Relaxed structures from a DFT study of these cases:
- Ta in place of one Si atom in the top plane of the Si-terminated C49-TiSi2(021) surface; axes a < c < b
- Ta in place of one Si atom 0.3 Å below the Si-terminated C49-TiSi2(021) surface; axes a < c < b
- Ta in place of one Si atom 5.1 Å below the Si-terminated C49-TiSi2(021) surface; axes a < c < b
- Ta in place of one Si atom 5.4 Å below the Si-terminated C49-TiSi2(021) surface; axes a < c < b

They can include metastable forms, forms that only their symmetry keeps from distorting, and reference structures, such as a clean host or a free molecule. Many lattices were held, and may come from another functional. Learned potentials proposed many of the starting structures, and made any amorphous part.

A slab (47 Si, 1 Ta and 24 Ti atoms), relaxed in rev-vdW-DF2 with the first 24 atoms held:
72
Lattice="9.3262 0 0 -3.2944 8.7249 0 0 0 25.3" pbc="T T F"
Si 5.663 0.383 5.5
Si 7.674 3.291 5.5
Si 0.358 6.2 5.5
Si 3.088 2.163 5.871
Si 5.099 5.072 5.871
Si -2.217 7.98 5.871
Ti 8.273 0.728 6.526
Ti 0.958 3.636 6.526
Ti 2.968 6.545 6.526
Ti 5.544 2.615 6.798
Ti -1.771 5.523 6.798
Ti 0.239 8.431 6.798
Si 1.403 1.179 7.454
Si 3.414 4.087 7.454
Si 5.425 6.996 7.454
Si 6.144 0.051 7.824
Si 8.154 2.959 7.824
Si 0.839 5.868 7.824
Si 4.296 1.328 8.66
Si 6.307 4.237 8.66
Si -1.009 7.145 8.66
Si 9.037 0.2 9.031
Si 1.721 3.109 9.031
Si 3.732 6.017 9.031
Ti 6.916 1.668 9.702
Ti -0.401 4.574 9.702
Ti 1.611 7.483 9.698
Ti 2.173 0.647 10.004
Ti 4.183 3.551 10
Ti 6.198 6.465 10
Si 0.049 2.115 10.64
Si 2.055 5.022 10.636
Si 4.07 7.937 10.636
Si 4.781 0.994 10.985
Si 6.789 3.903 10.988
Si -0.525 6.809 10.984
Si 4.948 5.176 11.837
Si 2.95 2.254 11.866
Si -2.352 8.078 11.865
Si 7.675 1.158 12.243
Si 0.344 4.044 12.243
Si 2.366 6.962 12.233
Ti 5.55 2.6 12.842
Ti -1.756 5.524 12.842
Ti 0.247 8.425 12.828
Ti 2.822 4.493 13.137
Ti 4.836 7.407 13.137
Ti 0.806 1.592 13.158
Si 6.002 0.163 13.82
Si 0.684 5.961 13.82
Si 7.998 3.067 13.871
Si 5.501 4.794 14.126
Si 3.469 1.869 14.195
Si -1.808 7.729 14.193
Si 8.93 0.274 15.027
Si 1.615 3.183 15.028
Si 3.68 6.055 15.041
Si 0.98 7.92 15.421
Si 6.296 2.111 15.573
Si -1.034 4.998 15.573
Ti 4.153 3.589 15.902
Ti 6.154 6.482 15.901
Ti 2.124 0.68 16.045
Ti -0.516 2.507 16.34
Ti 1.523 5.468 16.28
Ti 3.465 8.279 16.279
Si 4.629 0.994 17.022
Si -0.577 6.951 17.022
Si 6.523 4.088 17.126
Si 1.988 3.14 17.363
Si 5.806 8.669 17.36
Ta 4.11 5.753 17.505

A slab (47 Si, 1 Ta and 24 Ti atoms), relaxed in rev-vdW-DF2 with the first 24 atoms held:
72
Lattice="9.3262 0 0 -3.2944 8.7249 0 0 0 25.3" pbc="T T F"
Si 5.663 0.383 5.5
Si 7.674 3.291 5.5
Si 0.358 6.2 5.5
Si 3.088 2.163 5.871
Si 5.099 5.072 5.871
Si -2.217 7.98 5.871
Ti 8.273 0.728 6.526
Ti 0.958 3.636 6.526
Ti 2.968 6.545 6.526
Ti 5.544 2.615 6.798
Ti -1.771 5.523 6.798
Ti 0.239 8.431 6.798
Si 1.403 1.179 7.454
Si 3.414 4.087 7.454
Si 5.425 6.996 7.454
Si 6.144 0.051 7.824
Si 8.154 2.959 7.824
Si 0.839 5.868 7.824
Si 4.296 1.328 8.66
Si 6.307 4.237 8.66
Si -1.009 7.145 8.66
Si 9.037 0.2 9.031
Si 1.721 3.109 9.031
Si 3.732 6.017 9.031
Ti 6.914 1.669 9.705
Ti -0.403 4.575 9.705
Ti 1.612 7.482 9.705
Ti 2.174 0.646 10.012
Ti 4.183 3.553 10.002
Ti 6.196 6.465 10.002
Si 0.048 2.116 10.638
Si 2.056 5.025 10.636
Si 4.067 7.935 10.636
Si 4.773 0.997 10.99
Si 6.78 3.909 10.988
Si -0.53 6.815 10.99
Si 4.935 5.185 11.832
Si 2.948 2.264 11.87
Si -2.361 8.075 11.87
Si 7.675 1.147 12.213
Si 0.355 4.048 12.213
Si 2.37 6.958 12.234
Ti 5.547 2.614 12.847
Ti -1.77 5.52 12.847
Ti 0.232 8.436 12.852
Ti 2.828 4.502 13.146
Ti 4.83 7.397 13.146
Ti 0.81 1.589 13.165
Si 6.001 0.16 13.818
Si 8.005 3.062 13.82
Si 0.686 5.962 13.818
Si 5.436 4.839 14.146
Si 3.463 1.895 14.207
Si -1.834 7.725 14.207
Si 8.917 0.261 15.01
Si 1.622 3.198 15.01
Si 3.673 6.058 15.186
Si 1.013 7.896 15.336
Si 6.315 2.111 15.434
Si -1.028 4.98 15.433
Ti 4.186 3.592 15.958
Ti 6.161 6.448 15.959
Ti 2.137 0.672 16.053
Ti 1.444 5.466 16.245
Ti 3.439 8.352 16.246
Ti -0.49 2.488 16.291
Si 6.693 3.97 17.012
Si 4.622 1.369 17.111
Si -0.933 6.826 17.111
Si 9.11 0.015 17.326
Si 1.92 3.105 17.326
Ta 1.197 7.769 17.832

A slab (47 Si, 1 Ta and 24 Ti atoms), relaxed in rev-vdW-DF2 with the first 24 atoms held:
72
Lattice="9.3262 0 0 -3.2944 8.7249 0 0 0 25.3" pbc="T T F"
Si 5.663 0.383 5.5
Si 7.674 3.291 5.5
Si 0.358 6.2 5.5
Si 3.088 2.163 5.871
Si 5.099 5.072 5.871
Si -2.217 7.98 5.871
Ti 8.273 0.728 6.526
Ti 0.958 3.636 6.526
Ti 2.968 6.545 6.526
Ti 5.544 2.615 6.798
Ti -1.771 5.523 6.798
Ti 0.239 8.431 6.798
Si 1.403 1.179 7.454
Si 3.414 4.087 7.454
Si 5.425 6.996 7.454
Si 6.144 0.051 7.824
Si 8.154 2.959 7.824
Si 0.839 5.868 7.824
Si 4.296 1.328 8.66
Si 6.307 4.237 8.66
Si -1.009 7.145 8.66
Si 9.037 0.2 9.031
Si 1.721 3.109 9.031
Si 3.732 6.017 9.031
Ti 6.914 1.671 9.702
Ti -0.399 4.577 9.704
Ti 1.606 7.482 9.703
Ti 2.174 0.648 10.008
Ti 4.183 3.549 10.005
Ti 6.197 6.467 10.001
Si 0.051 2.123 10.642
Si 2.058 5.016 10.636
Si 4.061 7.937 10.631
Si 4.775 0.99 10.988
Si 6.793 3.908 10.983
Si -0.524 6.811 10.989
Si 4.958 5.175 11.847
Si 2.961 2.247 11.887
Si -2.35 8.071 11.866
Si 7.668 1.153 12.222
Si 0.363 4.063 12.249
Si 2.344 6.947 12.224
Ti 5.55 2.63 12.829
Ti -1.756 5.51 12.851
Ti 0.232 8.423 12.858
Ti 2.821 4.492 13.145
Ti 4.824 7.41 13.117
Ti 0.816 1.587 13.152
Si 5.972 0.132 13.783
Si 8.011 3.074 13.843
Si 0.673 5.984 13.885
Si 5.506 4.854 14.158
Si -1.835 7.671 14.194
Si 3.508 1.864 14.254
Si 8.917 0.263 14.977
Si 3.614 6.12 14.979
Si 1.616 3.167 15.06
Si 6.256 2.056 15.349
Si -1.065 4.96 15.601
Si 0.983 8.022 15.588
Ti 4.141 3.702 15.893
Ti 2.054 0.623 15.962
Ti 6.131 6.499 16.008
Ti 3.468 8.36 16.22
Ti -0.54 2.479 16.298
Ti 1.483 5.408 16.308
Si 6.48 3.736 17.136
Si -0.621 6.894 17.051
Ta 4.513 1.517 17.191
Si 9.115 0.092 17.304
Si 3.853 5.979 17.303
Si 2.079 2.856 17.419

A slab (47 Si, 1 Ta and 24 Ti atoms), relaxed in rev-vdW-DF2 with the first 24 atoms held:
72
Lattice="9.3262 0 0 -3.2944 8.7249 0 0 0 25.3" pbc="T T F"
Si 5.663 0.383 5.5
Si 7.674 3.291 5.5
Si 0.358 6.2 5.5
Si 3.088 2.163 5.871
Si 5.099 5.072 5.871
Si -2.217 7.98 5.871
Ti 8.273 0.728 6.526
Ti 0.958 3.636 6.526
Ti 2.968 6.545 6.526
Ti 5.544 2.615 6.798
Ti -1.771 5.523 6.798
Ti 0.239 8.431 6.798
Si 1.403 1.179 7.454
Si 3.414 4.087 7.454
Si 5.425 6.996 7.454
Si 6.144 0.051 7.824
Si 8.154 2.959 7.824
Si 0.839 5.868 7.824
Si 4.296 1.328 8.66
Si 6.307 4.237 8.66
Si -1.009 7.145 8.66
Si 9.037 0.2 9.031
Si 1.721 3.109 9.031
Si 3.732 6.017 9.031
Ti 6.916 1.67 9.703
Ti -0.4 4.575 9.705
Ti 1.607 7.482 9.703
Ti 2.178 0.651 10.007
Ti 4.182 3.549 10.007
Ti 6.194 6.464 10.001
Si 0.055 2.121 10.64
Si 2.056 5.016 10.64
Si 4.061 7.938 10.631
Si 4.779 0.994 10.988
Si 6.79 3.904 10.985
Si -0.527 6.81 10.985
Si 2.969 2.246 11.897
Si 4.961 5.169 11.855
Si -2.357 8.074 11.855
Si 7.671 1.16 12.222
Si 0.358 4.051 12.248
Si 2.351 6.956 12.223
Ti 5.549 2.627 12.843
Ti -1.754 5.511 12.842
Ti 0.23 8.422 12.843
Ti 4.825 7.41 13.114
Ti 0.821 1.588 13.154
Ti 2.825 4.487 13.154
Si 5.983 0.162 13.784
Si 7.996 3.072 13.857
Si 0.677 5.976 13.857
Si 5.518 4.841 14.171
Si -1.853 7.669 14.171
Si 3.529 1.858 14.286
Si 8.905 0.265 14.975
Si 3.624 6.117 14.975
Si 1.626 3.174 15.065
Si 6.228 2.069 15.458
Si 0.99 7.985 15.459
Si -1.031 5.01 15.592
Ti 2.021 0.609 15.938
Ti 4.165 3.711 15.938
Ti 6.133 6.505 16.004
Ti 3.456 8.357 16.212
Ti -0.528 2.502 16.295
Ti 1.493 5.426 16.295
Ta 4.297 1.33 17.146
Si 6.602 3.873 17.068
Si -0.565 6.995 17.067
Si 9.095 0.1 17.303
Si 3.846 5.998 17.303
Si 2.067 2.869 17.436

A slab (47 Si, 1 Ta and 24 Ti atoms), relaxed in rev-vdW-DF2 with the first 24 atoms held:
72
Lattice="9.3262 0 0 -3.2944 8.7249 0 0 0 25.3" pbc="T T F"
Si 5.663 0.383 5.5
Si 7.674 3.291 5.5
Si 0.358 6.2 5.5
Si 3.088 2.163 5.871
Si 5.099 5.072 5.871
Si -2.217 7.98 5.871
Ti 8.273 0.728 6.526
Ti 0.958 3.636 6.526
Ti 2.968 6.545 6.526
Ti 5.544 2.615 6.798
Ti -1.771 5.523 6.798
Ti 0.239 8.431 6.798
Si 1.403 1.179 7.454
Si 3.414 4.087 7.454
Si 5.425 6.996 7.454
Si 6.144 0.051 7.824
Si 8.154 2.959 7.824
Si 0.839 5.868 7.824
Si 4.296 1.328 8.66
Si 6.307 4.237 8.66
Si -1.009 7.145 8.66
Si 9.037 0.2 9.031
Si 1.721 3.109 9.031
Si 3.732 6.017 9.031
Ti 6.925 1.66 9.666
Ti -0.419 4.614 9.684
Ti 1.567 7.488 9.684
Ti 2.177 0.663 9.998
Ti 4.18 3.558 9.987
Ti 6.18 6.454 9.998
Si 0.061 2.157 10.618
Si 2.033 5.042 10.62
Si 4.035 7.905 10.618
Si 4.867 0.992 11.043
Si 6.823 3.821 11.043
Si -0.603 6.864 10.985
Si 2.996 2.278 11.844
Si 4.959 5.118 11.844
Si -2.492 8.17 11.873
Si 0.292 4.123 12.211
Si 2.278 6.995 12.211
Ta 7.711 1.117 12.358
Ti -1.835 5.603 12.849
Ti 0.141 8.463 12.849
Ti 5.483 2.657 12.933
Ti 2.776 4.528 13.142
Ti 0.882 1.738 13.152
Ti 4.718 7.286 13.152
Si 0.614 6.022 13.835
Si 5.854 0.156 13.893
Si 7.953 3.193 13.893
Si 3.397 1.95 14.235
Si 5.407 4.858 14.235
Si -1.886 7.751 14.225
Si 8.807 0.359 14.879
Si 1.548 3.277 15.047
Si 3.512 6.119 15.047
Si -1.125 5.106 15.511
Si 0.858 7.974 15.511
Si 6.175 2.178 15.647
Ti 1.991 0.752 15.99
Ti 4.039 3.655 16.046
Ti 6.031 6.597 15.99
Ti -0.615 2.618 16.339
Ti 1.361 5.506 16.328
Ti 3.365 8.376 16.339
Si 4.511 1.085 17.091
Si 6.61 4.121 17.09
Si -0.758 6.971 17.078
Si 9.027 0.207 17.236
Si 1.758 3.098 17.359
Si 3.754 5.986 17.359

A slab (47 Si, 1 Ta and 24 Ti atoms), relaxed in rev-vdW-DF2 with the first 24 atoms held:
72
Lattice="9.3262 0 0 -3.2944 8.7249 0 0 0 25.3" pbc="T T F"
Si 5.663 0.383 5.5
Si 7.674 3.291 5.5
Si 0.358 6.2 5.5
Si 3.088 2.163 5.871
Si 5.099 5.072 5.871
Si -2.217 7.98 5.871
Ti 8.273 0.728 6.526
Ti 0.958 3.636 6.526
Ti 2.968 6.545 6.526
Ti 5.544 2.615 6.798
Ti -1.771 5.523 6.798
Ti 0.239 8.431 6.798
Si 1.403 1.179 7.454
Si 3.414 4.087 7.454
Si 5.425 6.996 7.454
Si 6.144 0.051 7.824
Si 8.154 2.959 7.824
Si 0.839 5.868 7.824
Si 4.296 1.328 8.66
Si 6.307 4.237 8.66
Si -1.009 7.145 8.66
Si 9.037 0.2 9.031
Si 1.721 3.109 9.031
Si 3.732 6.017 9.031
Ti 6.922 1.662 9.744
Ti -0.424 4.599 9.723
Ti 1.58 7.497 9.723
Ti 2.253 0.689 9.935
Ti 6.182 6.374 9.935
Ti 4.163 3.57 10.043
Si 0.068 2.182 10.683
Si 2.022 5.05 10.653
Si 4.014 7.891 10.683
Si 4.75 1.017 11.017
Si 6.758 3.922 11.017
Si -0.723 6.947 11.005
Ta -2.838 8.409 11.632
Si 2.912 2.267 11.92
Si 4.939 5.199 11.92
Si 7.614 1.184 12.341
Si 0.285 4.135 12.269
Si 2.264 6.997 12.269
Ti 5.496 2.648 12.899
Ti -1.867 5.59 12.877
Ti 0.143 8.497 12.877
Ti 2.754 4.544 13.173
Ti 0.764 1.743 13.315
Ti 4.671 7.395 13.315
Si 5.89 0.193 13.874
Si 7.931 3.146 13.874
Si 0.578 6.048 13.871
Si -2.042 7.859 14.098
Si 3.403 1.946 14.28
Si 5.414 4.854 14.28
Si 8.83 0.343 15.116
Si 1.574 3.285 15.103
Si 3.514 6.091 15.103
Si 6.203 2.159 15.534
Si -1.142 5.103 15.533
Si 0.854 7.99 15.533
Ti 2.004 0.742 16.061
Ti 4.065 3.637 16.097
Ti 6.046 6.588 16.061
Ti -0.615 2.603 16.341
Ti 3.379 8.381 16.341
Ti 1.36 5.507 16.37
Si 4.6 1.128 17.088
Si 6.601 4.022 17.087
Si -0.733 6.954 17.084
Si 9.049 0.192 17.429
Si 1.754 3.092 17.412
Si 3.759 5.992 17.412
